Simulation summary

monoclinic GeSiTi [C2/c, monoclinic], Be interstitial defect (Be_i); r²SCAN; single-atom beryllium binding energy in the host -1.04 eV; lattice volume expansion due to a single beryllium interstitial 10.3 Å3; ΔM_tot of the cell on adding one Be atom 0.00 μ_B
orthorhombic N4ZnZr6 [Cmcm, orthorhombic], Be interstitial defect (Be_i); r²SCAN (remark: with one N atom pushed out of its site, with the framework broken); single-atom beryllium binding energy in the host -2.89 eV
HfTi2C3 [Immm], interstitial Be; r²SCAN; single-atom beryllium binding energy in the host -2.01 eV; lattice volume expansion due to a single beryllium interstitial 7.9 Å3; ΔM_tot of the cell on adding one Be atom 0.00 μ_B
monoclinic ordered Hf0.5Ti2.5C2 [C2/m, monoclinic], Be interstitial defect (Be_i); r²SCAN; single-atom beryllium binding energy in the host -1.16 eV; lattice volume expansion due to a single beryllium interstitial 7.6 Å3; ΔM_tot of the cell on adding one Be atom 0.00 μ_B